HfTiSe2Te2 (space group P3m1), neutral antisite Ti on the Hf sublattice (Ti(Hf)), 24-site supercell, all Δμ = 0 relative to the elemental phases by PBE+D3(BJ) -> formation enthalpy 0.45 eV
In4TeSeS2 (space group P3m1), neutral In vacancy (site 1 of 4), 32-atom cell, from the pure elements by PBE+D3(BJ) -> formation enthalpy 1.28 eV
B1 scandium monophosphide, neutral P vacancy (V(P)), P-rich case, periodic cell with 32 atoms by GGA-PBEsol -> formation enthalpy 2.90 eV
ilmenite-type manganese metastannate, neutral antisite Mn on the Sn sublattice (Mn(Sn)), 40-site supercell, all Δμ = 0 relative to the elemental phases by AM05 (remark: doubtful: it includes the strain energy of another functional's geometry) -> formation enthalpy -0.13 eV
InB2P2As (space group I-4m2), neutral Li at an interstitial site (Li(i)), 30-site supercell, all Δμ = 0 relative to the elemental phases by GGA-PBE (remark: doubtful: it includes the strain energy of another functional's geometry) -> formation enthalpy 1.34 eV
In2Ga2AlP5 (space group Cm), neutral Cu interstitial, 30-atom cell, from the pure elements by PBE+D3 (remark: doubtful: it includes the strain energy of another functional's geometry) -> formation enthalpy 2.41 eV
CoPt2Ni intermetallic (space group P2/m), neutral Ni vacancy (V(Ni)), 32-site supercell, all Δμ = 0 relative to the elemental phases by r2SCAN meta-GGA (remark: doubtful: it includes the strain energy of another functional's geometry) -> formation enthalpy 1.08 eV
wurtzite gallium(III) nitride, neutral N vacancy (V(N)), biaxially strained by +2% in the (0001) plane, supercell of 36 atoms, gallium-rich by GGA-PBE (remark: doubtful: it includes the strain energy of another functional's geometry) -> formation enthalpy 2.63 eV
C54 TiSi2 (space group Fddd), neutral Ti vacancy, 36-atom cell, Ti-rich by PET-OMat-S (machine-learned potential) -> formation enthalpy 3.74 eV
normal spinel dimagnesium titanate, neutral Mg vacancy (V(Mg)), 28-site supercell, all Δμ = 0 relative to the elemental phases by DFT-LDA (remark: doubtful: it includes the strain energy of another functional's geometry) -> formation enthalpy 9.51 eV
InGaNAs (space group P3m1), neutral N vacancy (V(N)), 36-site supercell, all Δμ = 0 relative to the elemental phases by MACE-MPA-0 (machine-learned potential) -> formation enthalpy 0.88 eV
GaAl3B2As6 (space group Cm), neutral Ga interstitial, 36-atom cell, from the pure elements by PBE+D4 (remark: doubtful: it includes the strain energy of another functional's geometry) -> formation enthalpy 1.72 eV
InGa2As3 (indium gallium arsenide) (space group Pm), neutral antisite Ga on the As sublattice (Ga(As)) (site 3 of 6), 24-site supercell, all Δμ = 0 relative to the elemental phases by r2SCAN meta-GGA (remark: doubtful) -> formation enthalpy 1.76 eV
Ge3Si (space group P-1), neutral Si vacancy (V(Si)) (next to 4 Ge), Ge-rich case, periodic cell with 32 atoms by GGA-PBE -> formation enthalpy 2.15 eV
lacunar spinel GaNb4Se8, neutral Nb vacancy (V(Nb)), 26-site supercell, all Δμ = 0 relative to the elemental phases by MACE-MPA-0 (machine-learned potential) -> formation enthalpy 2.51 eV
BiInH6 (bismuth indium hydride) (space group P4/mmm), neutral H vacancy (V(H)) (next to 2 In), 32-site supercell, all Δμ = 0 relative to the elemental phases by DFT-LDA (remark: doubtful: it includes the strain energy of another functional's geometry) -> formation enthalpy -0.03 eV